[ωB97M-V//ωB97X-D3(BJ)] gas-phase electron-impact dissociative ionization MoHF4 + e⁻ → F⁺ + MoHF3 + 2e⁻ (remark: not checked against measurements): thermochemical threshold energy at 0 K = 21.22 eV
[CCSD(T)//ωB97X-D3(BJ)] reaction VBr3(g) + e⁻ → VBr2⁺(g) + Br(g) + 2e⁻ (remark: not checked against measurements; some of this molecule's thresholds have a large triples correction): thermochemical threshold energy at 0 K = 11.70 eV
[PBE0-D3(BJ)//ωB97X-D3(BJ)] gas-phase dissociative electron attachment e⁻ + PH2(NHtBu) → PH(NHtBu)⁻ + H (remark: not checked against measurements): thermochemical threshold energy at 0 K = 2.44 eV
[PBE0-D3(BJ)//ωB97X-D3(BJ)] EI fragmentation TeCl(NH2) + e⁻ → [NH2]⁺ + TeCl + 2e⁻ (gas phase) (remark: not checked against measurements): thermochemical threshold energy at 0 K = 13.42 eV
[r2SCAN-D4//ωB97X-D3(BJ)] gas-phase dissociative electron attachment e⁻ + BH2(NHMe) → BH(NHMe)⁻ + H (remark: not checked against measurements): thermochemical threshold energy at 0 K = 4.49 eV
[r2SCAN-D4//ωB97X-D3(BJ)] gas-phase dissociative ionization e⁻ + SnH2Et2 → SnH2Et + C2H5⁺ + 2 e⁻ (remark: not checked against measurements): thermochemical threshold energy at 0 K = 10.72 eV
[B2GP-PLYP-D3(BJ)//ωB97X-D3(BJ)] electron-induced dipolar dissociation (DD) of an isolated RhCl molecule into Rh⁺ and Cl⁻ (remark: not checked against measurements; an atom's spin-orbit lowering may be too small): thermochemical threshold energy at 0 K = 7.36 eV
[CCSD(T)//ωB97X-D3(BJ)] gas-phase dissociative ionization e⁻ + Ga(OMe)3 → Ga(OMe)2⁺ + OCH3 + 2 e⁻ (remark: not checked against measurements): thermochemical threshold energy at 0 K = 11.24 eV
[PBE0-D3(BJ)//ωB97X-D3(BJ)] the gas-phase dissociative electron attachment e⁻ + PdF3 → PdF2⁻ + F (remark: not checked against measurements): thermochemical threshold energy at 0 K = -1.45 eV
[CCSD(T)//ωB97X-D3(BJ)] the gas-phase dissociative electron attachment e⁻ + Pb(OH)4 → Pb(OH)3 + OH⁻ (remark: not checked against measurements): thermochemical threshold energy at 0 K = 0.84 eV
[ωB97M-V//ωB97X-D3(BJ)] the gas-phase ion-pair formation e⁻ + AsHBr → AsBr⁺ + H⁻ + e⁻ (remark: not checked against measurements): thermochemical threshold energy at 0 K = 10.69 eV
[r2SCAN-D4//ωB97X-D3(BJ)] gas-phase ion-pair formation e⁻ + Co(acac)3 → Co(acac)2⁺ + acac⁻ + e⁻, acac: acetylacetonato (remark: not checked against measurements): thermochemical threshold energy at 0 K = 6.75 eV